Simulation summary

Q: What does r2SCAN+rVV10 give for an individual Mo adatom on the (100) face of molybdenum (remark: this method missed its lab check on barriers; the search for paths was incomplete; a lower route may have been missed; a saddle lies slightly off the traced path; probably depends on the cell's size; the slab's magnetism may be an artefact)?
A: The hopping diffusion barrier in the easiest direction is 1.914 eV and the barrier for exchange with a surface atom is 1.541 eV.

Task: estimate the DFT-PBEsol result for a single Pt adatom on Pt(111) at −1.5% biaxial strain (remark: not checked against measurements).
Answer: hopping diffusion barrier in the easiest direction 0.313 eV

Q: What does r2SCAN+rVV10 give for Ir/W(100) (single adatom) (remark: this method missed its lab check on barriers; the slab's magnetism may be an artefact)?
A: The hopping diffusion barrier in the easiest direction is 1.395 eV, the hopping diffusion barrier in the second easiest direction is 1.487 eV and the barrier for exchange with a surface atom is 1.567 eV.

Task: estimate the RPBE result for Rh/Cu(111) (single adatom) (remark: the same calculation in r2SCAN+rVV10 missed its lab check on barriers; functionals disagree on its spin).
Answer: hopping diffusion barrier in the easiest direction 0.032 eV

Q: What does r2SCAN+rVV10 give for an isolated Co adatom on Ru(0001) with 25% Ta in the top layer (remark: not checked against measurements; the added element's arrangement is assumed)?
A: The hopping diffusion barrier in the easiest direction is 0.554 eV.

Task: estimate the r2SCAN+rVV10 result for a single Ni adatom on bare Ti-terminated TiN(111) (remark: this method missed its lab check on barriers; the program warned about an electronic state; the slab's magnetism may be an artefact).
Answer: hopping diffusion barrier in the easiest direction 0.138 eV

Q: What does DFT-PBEsol give for a single H adatom on bare GaN(10-10) (remark: the same calculation in r2SCAN+rVV10 missed its lab check on barriers)?
A: The hopping diffusion barrier in the easiest direction is 1.998 eV and the hopping diffusion barrier in the second easiest direction is 2.299 eV.

Q: What does r2SCAN+rVV10 give for an isolated Ru adatom on Ta(110) with 25% Sn in the top layer (remark: not checked against measurements; probably depends on the cell's size; the added element's arrangement is assumed)?
A: The hopping diffusion barrier in the easiest direction is 1.543 eV.

Q: What does DFT-PBEsol give for a lone W adatom on Cl/Si(111) with every first-layer Si atom bearing one Cl (remark: the same calculation in r2SCAN+rVV10 missed its lab check on barriers; a lower route may have been missed)?
A: The hopping diffusion barrier in the easiest direction is 1.963 eV.

Q: What does r2SCAN+rVV10 give for W/Pd(111) (single adatom) (remark: this method missed its lab check on barriers; the slab's magnetism may be an artefact)?
A: The hopping diffusion barrier in the easiest direction is 0.086 eV.

Q: What does RPBE give for a single Ru adatom on Rh(111) under 3% of biaxial compression (remark: not checked against measurements)?
A: The hopping diffusion barrier in the easiest direction is 0.124 eV.

Task: estimate the RPBE result for Mo/Nb(100) (single adatom) (remark: the same calculation in r2SCAN+rVV10 missed its lab check on barriers; the saddle is unconfirmed).
Answer: hopping diffusion barrier in the easiest direction 1.237 eV

Task: estimate the rev-vdW-DF2 result for an isolated Ge atom adsorbed on the bare Ta termination of θ-TaN(0001) (remark: the same calculation in r2SCAN+rVV10 missed its lab check on barriers).
Answer: hopping diffusion barrier in the easiest direction 0.349 eV

Task: estimate the r2SCAN+rVV10 result for a single N adatom on monolayer MoS₂ (remark: this method missed its lab check on barriers; the adatom is metastable, as it's lower once it enters or rearranges the surface).
Answer: hopping diffusion barrier in the easiest direction 1.170 eV

Task: estimate the r2SCAN+rVV10 result for a single W adatom on bare NiSi(010), in the setting Pnma, whose b is the shortest axis (remark: this method missed its lab check on barriers; the thin slab distorts; the surface is metastable, as it has a lower form).
Answer: hopping diffusion barrier in the easiest direction 2.406 eV

Q: What does r2SCAN+rVV10 give for a single Ru adatom on Co(0001) with Si in a quarter of its top layer (remark: not checked against measurements; the added element's arrangement is assumed)?
A: The hopping diffusion barrier in the easiest direction is 0.188 eV.

Q: What does HSE06//r2SCAN+rVV10 give for an adsorbed Mn monomer on the clean (0001) surface of beta-Si₃N₄ (remark: the same calculation in r2SCAN+rVV10 missed its lab check on barriers; the program warned about an electronic state; the surface is metastable, as it has a lower form)?
A: The hopping diffusion barrier in the easiest direction is 1.540 eV.

Task: estimate the RPBE result for Cu/Ni(111) (single adatom) (remark: the same calculation in r2SCAN+rVV10 missed its lab check on barriers).
Answer: hopping diffusion barrier in the easiest direction 0.065 eV

Task: estimate the rev-vdW-DF2 result for a single Co adatom on clean GaAs(110) (remark: the same calculation in r2SCAN+rVV10 missed its lab check on barriers; it lies within the top layers, so is no ordinary adatom; assumes that the spin changes freely along the path).
Answer: hopping diffusion barrier in the easiest direction 0.609 eV and hopping diffusion barrier in the second easiest direction 1.730 eV

Q: What does rev-vdW-DF2 give for a single C adatom on clean TiC(100) (remark: the same calculation in r2SCAN+rVV10 missed its lab check on barriers)?
A: The hopping diffusion barrier in the easiest direction is 1.219 eV.